compound  space group  system  theory  remark  result
hafnium(IV) oxide  P2$_{1}$/c  cleavage on the (001) plane, baddeleyite form, cell edges a < b < c, 100° between a and c, bulk layer spacing 0.21 Å at the cut, each face ending in oxygen  r2SCAN  on a k-mesh that may miss the band edges  calculated band-gap energy at an unrelaxed cleavage opening of 1.05 Å 3.61 eV; calculated band-gap energy at an unrelaxed cleavage opening of 1.4 Å 3.37 eV; calculated band-gap energy at an unrelaxed cleavage opening of 1.9 Å 3.19 eV; calculated band-gap energy at an unrelaxed cleavage opening of 2.6 Å 3.09 eV; calculated band-gap energy at an unrelaxed cleavage opening of 3.6 Å 3.08 eV
interstitial H in a non-crystalline In-Ga-Zn mixed oxide (In:Ga:Zn = 4:1:1 by moles of metal)  -  -  DD-PBE0  a learned potential made the glass; not checked against measurements  site-to-site spread (1σ) in the (+1/-1) defect level with only the hydride included in charge state -1 0.14 eV
the reaction Al(C2H5)3* + NiCl2* → Al(C2H5)3Cl* + NiCl* on Al/Ni-terminated NiAl(110)  -  -  RPBE//rev-vdW-DF2  this method puts whole depositions too far uphill  ΔE$_{r}$ (each adsorbed species calculated separately) 0.12 eV
surface step CH$_{2}$C(CH)CH(ads) → CH$_{2}$C(C)CH(ads) + H(ads) on CsCl-structured RuSi(110) with mixed Ru/Si termination  -  -  r2SCAN+rVV10//rev-vdW-DF2  the same calculation in rev-vdW-DF2 missed its lab check  transition-state energy relative to the adsorbed reactant 0.66 eV
(110) face of bare tungsten  -  ordered monolayer of the alkyne C12H5F17 (R-C≡CH → RCC* + ½ H2, R = 1H,1H,2H,2H-perfluorodecyl), packing density 2.83 molecules/nm², 1 per supercell  rev-vdW-DF2  this kind of calculation missed its lab check; such changes were mostly too negative  work function change upon coating 0.34 eV
benzene adsorbed on bare Mo(110)  -  molecularly adsorbed at 0.89 per nm²  vdW-DF2  -  shortest adsorbate–surface C–Mo distance 2.35 Å
amorphous In-Ga-Zn oxide (In:Ga:Zn = 5:1:6)  -  In atom (bonded to 6 O; to 5 O without the defect; 3.96 Å from the defect) at an O vacancy holding one H (charge +1; as H on metal; the missing O was bonded to 1 In and 3 Zn; nearest metals Zn at 1.8 Å, In at 2.1 Å, Zn at 2.4 Å, Zn at 2.4 Å and In at 3.6 Å)  LAK on r2SCAN geometries  such values missed their lab check, which had only other elements; a learned potential made the glass  C_Q (e²qQ/h) of ¹¹⁵In -182 MHz
interstitial Mg impurity in hydrogenated silicon nitride dielectric (amorphous SiN:H, [H] = 20 at.%)  -  Fermi level at the middle of the band gap  r2SCAN  not checked against measurements; the glass is a bond-switching model; no lower charge was tried; the guest binds to a flaw of the glass in some cells  thermodynamically stable charge state 0.00 e
Al at the coincidence interface of Rh(111) with Ti-terminated TiN(111)  -  most stable site, one solute atom per 1.00 nm², matched at 16:13 surface cells, rotated by 13.9°, TiN strained by -0.4% and -0.4%  r2SCAN  an idealized interface, with no sites tried inside the TiN  nearest Rh neighbor distance of the Al solute 2.65 Å; Bader charge of solute Al 2.04 e; Hirshfeld magnetic moment of the Al solute 0.00 μ_B; volume of the Voronoi polyhedron around the Al solute 13.9 Å^3
β-trisilicon tetranitride  -  N(2c) site, on the C$_{3}$ axis  r2SCAN  -  N-Si bond length (3 nearest Si atoms) 1.73 Å; force constant k of the N–Si stretch (3 nearest Si atoms) 16.2 eV/Å²
the reaction CH3N(CH)CH2* → CH3N(CH)CH* + H* on Ir(111)  -  -  harmonic transition-state theory on RPBE//rev-vdW-DF2  -  200 °C forward rate constant, log10(k/s⁻¹) 11.3; 300 °C forward rate constant, log10(k/s⁻¹) 11.8; 400 °C forward rate constant, log10(k/s⁻¹) 12.1; log10 of the reverse rate constant in s⁻¹ at 300 °C, per site at unit coverages 6.8
a-InGaZnO$_{4}$ (low density, 4.75 g/cc)  -  O atom (bonded to 1 Ga and 2 Zn; 3.88 Å from the defect) at an O vacancy holding one H (charge +1; as H on metal; the missing O was bonded to 2 In and 1 Ga; nearest metals Ga at 1.8 Å, In at 2.3 Å, In at 2.7 Å, Zn at 3.2 Å and In at 3.5 Å)  LAK on r2SCAN geometries  such values missed their lab check; a learned potential made the glass  C_Q (e²qQ/h) of ¹⁷O 3.43 MHz
amorphous Al$_{2}$O$_{3}$ with 7.2 OH groups/nm²  -  surface Al atom (bonded to 5 O, and to O of the adsorbate; 2.0 Å below the adsorbate-free surface's top heavy atom) beside intact adsorbed iPrOH, areal coverage of 0.90 per square nanometer  PBEsol ΔSCF on r2SCAN+rVV10 geometries  one small patch, and a learned potential made the glass; the surface is metastable, as it has a lower form; its calibration, in a metal, may not carry over  E$_{B}$(Al 2p3/2) (adsorbate-free surface E$_{vac}$ = 0, calibrated to one experimental line) 79.60 eV
aqueous oxidation of the Si-H bond of Si(OSiH3)(SiH3)(OH)-H (a cluster model of silicon with oxygen) by peracetic acid  -  extra explicit H2O: 3, etchant: 1 mol/L, reaction type: multistep oxidation  LC-ωPBE-D3(BJ)/SMD//B3LYP-D4  this method missed its lab check  G$_{rel}$ of the reactant complex (RC) at 25 °C, with the infinitely separated reactants set to zero 17.2 kJ/mol; free energy of activation from the separated reactants to the first transition state at 25 °C (Si–O bond formation with 2 hydrogen transfers) 62.0 kJ/mol; Gibbs free energy of the intermediate (adduct) relative to the separated reactants at 25 °C 67.9 kJ/mol; Gibbs free energy of TS2 (H–O formation, Si–H and O–O cleavage, H transfer) relative to the separated reactants at 25 °C 110.6 kJ/mol; G(product complex) − G(separated reactants) at 25 °C -442.1 kJ/mol
adsorbed SiH$_{3}$ on unpassivated Ge(100) with a p(2×2) buckled-dimer reconstruction  -  molecularly adsorbed at 0.78 per nm²  HSE06-D3//r2SCAN+rVV10  the same calculation in r2SCAN+rVV10 missed its lab check  energy of adsorption, negative when adsorption is favorable -2.49 eV
CH2CO adsorbed on Ru(10-15)  -  -  rev-vdW-DF2  this method missed its lab check on binding energies  harmonic free energy of adsorption at 10 Pa and 200 °C -1.00 eV; harmonic free energy of adsorption at 10 Pa and 300 °C -0.72 eV; harmonic free energy of adsorption at 10 Pa and 400 °C -0.44 eV